First-principles data

## fluorite-type AuIn₂, under biaxial strain of +0.5% in the (110) plane
HSE06 results
DOS within ~0.2 eV of EF: 0.306 states/eV per atom
mean carrier speed at the Fermi energy: 13.80 10⁵ m/s
strain energy: 0.275 meV per atom
mean biaxial stress (tension positive): 0.294 GPa